Computed values

compound  symmetry  case  functional  remark  result
CoSi  P213  free-standing 1.75 nm thick (100) film, 32 atomic layers, both faces Co/Si-terminated and cut 0.87 Å above the next Co/Si layer, with 5.2 H atoms/nm² adsorbed in an ordered layer on the top face  PBEsol on rescaled r2SCAN geometries  functionals differ widely on its moments  density of states at the Fermi energy per conductor atom 0.477 states/(eV atom)
In-Zn-O in the amorphous phase (In:Zn at. ratio 2:1)  -  O atom (bonded to 3 In and 1 Zn at 2.00 to 2.30 Å), defect-free, quenched sample 8  HSE06 on r2SCAN geometries  such values missed their lab check; a learned potential made the glass  C_Q(¹⁷O) 1.78 MHz
orthorhombic Si₂CN₄  Aea2  Sn substituting for Si  DD-RSH-CAM  this charge state isn't settled  shortest Sn–N bond length, q = +1 1.95 Å; off-center displacement of Sn (charge state +1) 0.10 Å; shortest Sn–N bond length, q = 0 1.96 Å; off-center displacement of Sn (charge state 0) 0.21 Å; shortest Sn–N bond length, q = -2 2.16 Å; off-center displacement of Sn (charge state -2) 0.72 Å
F (interstitial) at the TiSi₂(001)∥TiN(111) coincidence interface (Strukturbericht C54 TiSi₂, N-terminated TiN)  -  one solute atom per 1.38 nm², matched at 7:19 surface cells, rotated by 4.2°, TiN strained by -3.1% and -3.6%, with a the shortest axis and c the longest  PBEsol  not checked against measurements; an idealized interface, with no sites tried inside the TiN  segregation energy at the most stable site, relative to an interstitial site in bulk TiSi₂ (negative = favourable) -2.73 eV
α-As₂Se₃  -  interstitial Ni  r2SCAN+rVV10  a lower state may be missing  N_unpaired (q = +2) 2; N_unpaired (q = +1) 1; N_unpaired (q = 0) 0.0; N_unpaired (q = -2) 0.0; local magnetic moment on the Ni atom in charge state +2, within its PAW sphere 1.28 μB; local magnetic moment on the Ni atom in charge state +1, within its PAW sphere 0.77 μB
Ag diffusion along the coincidence interface of Cu(111) with N-terminated wurtzite AlN(000-1)  -  matched at 13:9 surface cells, rotated by 13.9°, AlN strained by -2.2% and -2.2%  RPBE  the same calculation in r2SCAN missed its lab check; an idealized interface; the cell's two interfaces act on each other across the thin layer  energy barrier for migration along [1̄01] of the pair formed by Ag on a Cu site and a Cu vacancy 1.30 eV; energy barrier for migration along [12̄1] of the pair formed by Ag on a Cu site and a Cu vacancy 1.30 eV; Em(Ag_i) along [1̄01], interstitial or interstitialcy 0.68 eV; Em(Ag_i) along [12̄1], interstitial or interstitialcy 0.68 eV
zinc blende SiC  -  interstitial S, in the lowest form on its migration path  r2SCAN  depends on the cell's size; not checked against measurements  P_min (q = 0), lowest principal value of the elastic dipole tensor Pij (P > 0 for expansion) 9.1 eV; middle principal value of the elastic dipole tensor Pij at q = 0 (positive = expands the crystal) 17.0 eV; largest principal value of the elastic dipole tensor in charge state 0 (positive for lattice expansion) 52.2 eV
the transition state of the gas-phase protolysis MoOCl3 + HN(CH3)2 → MoO(N(CH3)2)Cl2 + HCl  -  doublet path  ωB97X-D3(BJ)  -  abs(ν_imag) 262 cm^-1; net Hirshfeld charge on the first reactant moiety -0.10 e; sum of atomic spin populations over the first reactant 0.94
amorphous oxide with a metal composition of In:Ga:Zn = 5:1:3  -  Zn atom (bonded to 5 O; 3.29 Å from the defect) at an O vacancy holding one H (charge +1; as H on metal; the missing O was bonded to 2 In and 2 Zn; nearest metals Zn at 1.9 Å, Zn at 2.0 Å, In at 2.2 Å, In at 2.4 Å and Ga at 3.3 Å)  HSE06 on r2SCAN geometries  such values missed their lab check; a learned potential made the glass  ⁶⁷Zn quadrupole coupling constant (C_Q) -18.0 MHz
monoclinic Ga₂O₃  -  Bi substituting for Ga, charge +1, spin 1/2, on the Ga site with 6 O at a mean 2.00 Å, about Cs symmetry, nucleus: Ga with 4 O at 1.81 to 1.85 Å, 3.44 Å from the atom with the most spin, mean of 2 alike  PBEsol on HSE06 geometries  the isotropic part lacks core polarization  gallium-69 contact hyperfine constant 31.7 MHz; Ga-69 dipolar hyperfine constant A_dip (A∥ = A_iso + 2A_dip) 2.00 MHz
monoclinic HfO₂  -  complex formed by In substituting for Hf and Y substituting for Hf, charge -1, spin 1/2, about C1 symmetry, nucleus: O with 2 Hf at 2.14 to 2.18 Å, 1 In at 2.19 Å and 1 Y at 2.32 Å, 2.47 Å from the atom with the most spin  DD-PBE0 on HSE06 geometries  this charge is never the stable one; the sign means little, as η is near 1  CQ(¹⁷O) -1.85 MHz
PtAl2  Fm-3m  Rh migration by the vacancy mechanism, on Al's site, paired with a vacancy of Al  r2SCAN  not checked against measurements  Eb(solute–vacancy), with Eb > 0 for attraction 1.02 eV